At the PBE+U level, CrBa2OF6 (No. 9) shows a magnetization M of 0.2 μB/atom. According to PBE+U, MnRh3O6 (No. 65) has a magnetization M of 0.5 μB/atom. At the PBE+U level, TlZnGd (No. 194) (+1.6% biaxial strain in the (0001) plane, other dimensions held) shows a magnetization M of 2.5 μB/atom. According to DFT (PBEsol), Ni4SiPd3 (No. 6) (on the lattice of Ni4SiGe3) has a magnetization M of 0.1 μB/atom.